First-principles data

With r²SCAN+rVV10, we obtain for half-Heusler ZrPdSn a formation energy of -0.87 eV/atom.